* surface site with coordination number 5 on α-AlF₃(01-12), reaction Al(OiPr)3* → Al vacancy + Al(OiPr)3(g) at a top Al atom (originally bonded to 5 F), lateral cell area of 1.92 nm²: HSE06-D3(BJ)//r2SCAN+rVV10 (remark: not checked against measurements; a state may be metastable) desorption energy of the etch product 4.93 eV